the reaction CH3CH2CH3* → CH3CHCH3* + H* on Si-terminated C54-TiSi2(111) was studied in RPBE//rev-vdW-DF2 (remark: not checked against measurements), where its reaction energy (each species adsorbed separately) equals 0.50 eV.
Within optB88-vdW//rev-vdW-DF2, the reaction AlH(MeCp)* → Al(MeCp)* + H* on Al/Sc-terminated Al3Sc(111) (remark: this method puts whole depositions too far uphill) is found to have a reaction energy (each species adsorbed separately) of -0.09 eV.
An F atom (bonded to Al of the surface) of reacted SF4 (split into FS (on Ru), F (on Al) and 2 × F (on Al and Ru)) on bare RuAl(110) (coverage 1.00 per nm²) was studied in RPBE ΔSCF on r2SCAN+rVV10 geometries (remark: its lab check passed, but had no case like this; other products may be lower), where its core-level F 1s binding energy (from the Fermi level, calibrated to one measured line) equals 683.97 eV.
Within DFT-r2SCAN, interstitial H near the Si3N4/Si(001) interface (4.3 Å into the amorphous Si3N4 from interface 2, bonded to 1 N at charge +1, bonded to 1 Si at charge -1) (remark: one site in one model; one charge is only metastable; the same calculation in HSE06 missed its lab check) is found to have a transition level above valence band of Si (+1/0) of 2.31 eV and a transition level above valence band of Si (0/-1) of -0.91 eV.
A Ga atom (bonded to 4 O; 3.21 Å from the defect) at interstitial H (charge +1; as a hydroxyl; nearest metals Ga at 2.4 Å, In at 2.6 Å, Zn at 2.8 Å, Ga at 3.2 Å and Zn at 3.3 Å) in a-InGaZnO4 at a low density of 4.75 g/cm³ was studied in LAK on r2SCAN geometries (remark: such values missed their lab check; a learned potential made the glass), where its quadrupole coupling C_Q of ⁷¹Ga equals -17.4 MHz.
Within rev-vdW-DF2//r2SCAN+rVV10, the reaction Mo(CO)6 → Mo(CO)5* + CO* at a full inhibitor layer of pyridine (bound by pyridine → C5H4N* + ½ H2; 4.6 per nm²), less one molecule per cell, on clean molybdenum (110) surface (1.54 nm² cell) (remark: not checked against measurements) is found to have a reaction energy (from the separated reactants to the adsorbed products) of -1.88 eV.
Within r2SCAN-D4//ωB97X-D3(BJ), the gas-phase dissociative electron attachment e⁻ + HfF4(NCMe) → HfF3(NCMe) + F⁻ (NCMe: acetonitrile) (remark: not checked against measurements) is found to have a thermochemical threshold energy at 0 K of 3.04 eV.
Within ωB97M-V//r2SCAN+rVV10, the reaction Zr(Me2amd)* + F* + H(Me2amd)(g) → Zr(Me2amd)2* + HF(g) (Me2amd = N,N'-dimethylacetamidinate) at a top Zr atom (originally bonded to already come out onto the surface, 6.4 Å from its site, and has 6 F) on fluorinated monoclinic ZrO2(-111), with 18.0 F per nm² (in a rebuilt form of the surface, 1.33 nm² cell) (remark: not checked against measurements; includes a rearrangement of the surface; the surface has many rebuilt forms, and lower ones may exist; the surface is metastable, as it has a lower form) is found to have a reaction energy of the ligand's uptake of -0.28 eV.
Within B2GP-PLYP-D3(BJ)//ωB97X-D3(BJ), gaseous V(NEtMe)4⁻ (triplet, anion of: tetrakis(ethylmethylamido)vanadium) (remark: the singlet is spin-contaminated, so the true gap is probably about twice this) is found to have an electronic energy of the singlet relative to the triplet of 0.45 eV.
Within HSE06-D3(BJ)//r2SCAN+rVV10, the reaction PH2* → PH* + H* (decomposition of an adsorbed fragment; the group's H moves to a surface Si atom that is two bonds from its site, and its P atom bonds to a surface Ge atom that is two bonds from its site) at the two atoms of one dimer (Si-PH2 and Si-H) on otherwise clean Si(001)-2×1, with one Ge atom in the nearest like top site that isn't bonded to the site (2.36 nm² cell) (remark: not checked against measurements; a bare dimer is flat rather than buckled in some state) is found to have a reaction energy (to the product, at the best site found) of -0.54 eV.
The reaction O-H* + SiH3(NSi2H6) → O-SiH2(NSi2H6)* + H2 on methylated amorphous SiO2 as a model for SiOCH, with 2.8 Si–CH3 nm⁻² and 1.4 OH nm⁻² (1.45 nm² cell, gas at 10 Pa) was studied in transition-state theory on HSE06-D3(BJ)//r2SCAN+rVV10 (remark: r2SCAN+rVV10 missed its lab check on sticking probabilities; one patch of a glass that a learned potential made; the slab may have a lower form; with estimated vibrations), where its log10 of the net rate per site in s⁻¹, ignoring competing reactions (150 °C) equals -9.1, its log10 of the net rate per site in s⁻¹, ignoring competing reactions (250 °C) equals -7.6, its log10 of the net rate per site in s⁻¹, ignoring competing reactions (350 °C) equals -6.6 and its log10 of the net rate per site in s⁻¹, ignoring competing reactions (450 °C) equals -5.8.
A Zn atom (bonded to 4 O; 3.79 Å from the defect) at an O vacancy holding two H (charge 0; as two H on metals; the missing O was bonded to 4 In; nearest metals In at 2.1 Å, In at 2.2 Å, In at 2.2 Å, In at 2.3 Å and Zn at 3.5 Å) in amorphous In-Zn mixed oxide with a molar In-to-Zn ratio of 1:1 was studied in DFT-r2SCAN (remark: such values missed their lab check; a learned potential made the glass), where its quadrupole coupling C_Q of ⁶⁷Zn equals 16.9 MHz and its field-gradient asymmetry η equals 0.31.
Within DFT-PBEsol, interstitial O in MoSi2 (I4/mmm) (remark: not checked against measurements) is found to have a formation energy relative to that of O's most stable site (extreme Mo-rich limit, where a native defect costs no energy) of 1.13 eV, a formation energy relative to that of O's most stable site (extreme Si-rich limit, where a native defect costs no energy) of 3.10 eV and a formation energy relative to that of O's most stable site (chemical potentials midway between their two extremes) of 0.22 eV.
the aqueous equilibrium [Al(H2O)6]³⁺ + C4H4O4²⁻ ⇌ [Al(C4H4O4)(H2O)5]⁺ + H2O (ligand, in any protonation state: succinate) was studied in LC-ωPBE-D3(BJ)/SMD//B3LYP-D4 with no outer waters (remark: the same calculation in ωB97M-V/SMD missed its lab check; the method's mean absolute error on like measurements is 8.8 log units), where its log10 of the binding constant at 25 °C equals 21.3.
Within rev-vdW-DF2, SiBr2Cl surface species on a NbSi2(10-12) slab with silicon termination (remark: some starts fell apart, so it may be short-lived) is found to have a net Bader charge on the adsorbate of -0.52 e, a work function change on adsorption (one adsorbate per 1.53 nm²) of 0.23 eV and a highest harmonic wavenumber of the adsorbate of 476 cm-1.
Within scalar-relativistic r2SCAN, a two-atom system of uncharged He and La in free space (lowest electronic state found, spin-unrestricted) is found to have an expectation value of S² (1.4 Å apart) of 3.76, an expectation value of S² (1.5 Å apart) of 3.76, an expectation value of S² (1.6 Å apart) of 3.75, an expectation value of S² (1.8 Å apart) of 3.75, an expectation value of S² (2 Å apart) of 3.75 and an expectation value of S² (2.2 Å apart) of 3.75.
The reaction butanal → butanal* (bound by its C and its O) on amorphous MoO3 with 4.1 OH per nm² (a model of molybdenum's native oxide) (1.46 nm² cell) was studied in r2SCAN+rVV10 (remark: one patch of a glass that a learned potential made), where its Bader charge of the reacting Mo atom at the transition state equals 2.77 e and its Bader charge of the reacting C atom at the transition state equals 0.91 e.
wurtzite GaN doped with Ge (18.8% of cation sites), charge-compensated by cation vacancies (6.25% of cation sites) (stress-free, one quasi-random Ga36Ge9N48 cell) was studied in r2SCAN+rVV10, where its density equals 5.921 g/cm³, its effective polar phonon frequency (perpendicular to c) equals 543 cm-1 and its effective polar phonon frequency (along c) equals 514 cm-1.
Within HSE06 (partly with r2SCAN force constants) + T-matrix and Boltzmann transport, Sn_Mg in magnesium monoxide (MgO) (charge +2, no free-carrier scattering, 1e20 defects/cm³) (remark: the same calculation in r2SCAN missed its lab check on dopants that give free carriers; the defect's scattering is probably a little low) is found to have a reduction of the lattice thermal conductivity at 300 K of 29 % and an added thermal resistivity at 300 K of 7.4 m K/kW.
Within DFT-r2SCAN, wurtzite Al0.67Sc0.33N:Be (6.25% of cation sites) with compensating N vacancies (2.08% of N sites) (stress-free, one quasi-random Al29Sc16Be3N47 cell) is found to have a static permittivity perpendicular to c (at fixed strain) of 9.87 and a static permittivity along c (at fixed strain) of 13.13.
Within PBE0-D3(BJ)//ωB97X-D3(BJ), the gas-phase oxidative addition of SiH4 to Ir(Me-amd)(CO)2 to give IrH(Me-amd)(SiH3)(CO)2 (Me-amd: N,N'-dimethylacetamidinate) (remark: the same calculation in ωB97M-V missed its lab check on activation energies) is found to have an activation enthalpy at 298 K (from separated reactants, singlet path) of 35.6 kJ/mol.
CCF3 on the (111) surface of iridium was studied in RPBE//rev-vdW-DF2 (remark: the same calculation in rev-vdW-DF2 missed its lab check), where its formation energy (against CH4(g), HF(g) and H2(g)) equals 3.89 eV.
A Ga atom (bonded to 5 O; 2.77 Å from the defect) at interstitial H (charge +1; as a hydroxyl; nearest metals Zn at 2.5 Å, Zn at 2.5 Å, In at 2.5 Å, Ga at 2.8 Å and Ga at 2.8 Å) in amorphous In-Ga-Zn oxide (In:Ga:Zn = 4:2:3) was studied in LAK on r2SCAN geometries (remark: such values missed their lab check; a learned potential made the glass), where its quadrupole coupling C_Q of ⁷¹Ga equals -13.9 MHz.
The band of the antisymmetric Hf-O stretch of O bonded to four Hf (mixed with the skeletal bend at Hf bonded to two Cl and three O; skeletal bend at Hf bonded to six O; one mode per cell) at the reacting site before the step (O)2HfCl2* + H2O → (O)2HfCl(OH)* + HCl (earlier: HfCl4 binds at O-H and loses Cl as HCl, then the grafted group loses Cl as HCl to another O-H) on hydroxylated (-111)-oriented monoclinic HfO2 surface with 2.3 × 10¹⁴ terminal and 2.3 × 10¹⁴ bridging OH per cm² (1.3 nm² cell) was studied in rev-vdW-DF2, where its mean length of the stretching bonds equals 2.105 Å.